Task: estimate the r2SCAN+rVV10 result for amorphous In0.65Ga0.35O1.5 (remark: a learned potential made the glass).
Answer: density ρ 6.398 g/cm³, tensile modulus 109 GPa, mean number of nearest neighbours around a cation 5.28, average bond length 2.078 Å and energy of formation from the elements -1.86 eV/atom

Q: What does r2SCAN+rVV10 give for amorphous Sb41Te30Ge29 (remark: a learned potential made the glass)?
A: The density ρ is 5.864 g/cm³, the tensile modulus is 34.8 GPa, the average CN is 3.10, the average bond length is 2.757 Å and the energy of formation from the elements is 0.0926 eV/atom.

Q: What does r2SCAN+rVV10 give for amorphous HfO2-MgO-La2O3 (32.3 mol% MgO and 7.5 mol% La2O3, balance HfO2) (remark: a learned potential made the glass)?
A: The density ρ is 7.542 g/cm³, the tensile modulus is 127 GPa, the mean number of nearest neighbours around a cation is 5.95, the average bond length is 2.149 Å and the energy of formation from the elements is -3.55 eV/atom.

Q: What does r2SCAN+rVV10 give for amorphous Se83Ag17 (remark: a learned potential made the glass)?
A: The density ρ is 5.248 g/cm³, the tensile modulus is 21.2 GPa, the average CN is 3.00, the average bond length is 2.547 Å and the energy of formation from the elements is 0.0730 eV/atom.

Q: What does r2SCAN+rVV10 give for amorphous In2O3-Al2O3-ZnO (35.4 mol% Al2O3 and 23 mol% ZnO, balance In2O3) (remark: a learned potential made the glass)?
A: The density ρ is 5.265 g/cm³, the tensile modulus is 108 GPa, the mean number of nearest neighbours around a cation is 4.89, the average bond length is 2.005 Å and the energy of formation from the elements is -2.33 eV/atom.

Task: estimate the r2SCAN+rVV10 result for amorphous HfO2-Y2O3-La2O3 (23.2 mol% Y2O3 and 9.3 mol% La2O3, balance HfO2) (remark: a learned potential made the glass).
Answer: density ρ 7.410 g/cm³, tensile modulus 116 GPa, mean number of nearest neighbours around a cation 6.34, average bond length 2.229 Å and energy of formation from the elements -3.78 eV/atom

Task: estimate the r2SCAN+rVV10 result for amorphous Si0.48Te0.52O2 (remark: a learned potential made the glass).
Answer: density ρ 4.183 g/cm³, tensile modulus 54.8 GPa, mean number of nearest neighbours around a cation 4.07, average bond length 1.800 Å and energy of formation from the elements -1.97 eV/atom

Task: estimate the r2SCAN+rVV10 result for amorphous Zr0.85Hf0.15O1.15N0.57 (remark: a learned potential made the glass).
Answer: density ρ 6.199 g/cm³, tensile modulus 150 GPa, mean number of nearest neighbours around a cation 6.16, average bond length 2.154 Å and energy of formation from the elements -2.96 eV/atom

Q: What does r2SCAN+rVV10 give for amorphous Ge35Sb15Se50 (remark: a learned potential made the glass)?
A: The density ρ is 4.965 g/cm³, the tensile modulus is 27.1 GPa, the average CN is 2.89, the average bond length is 2.534 Å and the energy of formation from the elements is -0.117 eV/atom.

Q: What does r²SCAN give for Fe74Al13B13 glass (remark: a learned potential made the glass)?
A: The density ρ is 6.762 g/cm³, the average CN is 12.2, the average bond length is 2.524 Å and the energy of formation from the elements is -0.00320 eV/atom.

Q: What does r2SCAN+rVV10 give for amorphous ZrO2-La2O3-Nb2O5-Ta2O5 (11.2 mol% La2O3, 8.1 mol% Nb2O5 and 5.6 mol% Ta2O5, balance ZrO2) (remark: a learned potential made the glass)?
A: The density ρ is 5.820 g/cm³, the tensile modulus is 114 GPa, the mean number of nearest neighbours around a cation is 6.55, the average bond length is 2.185 Å and the energy of formation from the elements is -3.52 eV/atom.

Task: estimate the r2SCAN+rVV10 result for amorphous TiO2-GeO2-Ta2O5 (42.9 mol% GeO2 and 4.7 mol% Ta2O5, balance TiO2) (remark: a learned potential made the glass).
Answer: density ρ 4.333 g/cm³, tensile modulus 86.1 GPa, mean number of nearest neighbours around a cation 4.88, average bond length 1.858 Å and energy of formation from the elements -2.62 eV/atom